DFT results

## SnGa2Pd2Mg (space group R3m, No. 160)
r²SCAN results
computed band gap: 0.00 eV

## Pt(111) at −2% strain, 110 °C
VASP (RPBE) results
d-band center εd: -2.07 eV
min. ΔEex with the 2nd layer: 0.00 eV
CO–metal stretching vibration frequency in the atop geometry: 507 cm-1
temperature at which desorption occurs: 367 K
CO surface coverage: 0.50 ML